According to rVV10, NbN2F4 (P-1) (remark: without LO-TO splitting) has a highest-frequency Γ mode without LO–TO splitting of 2317 1/cm.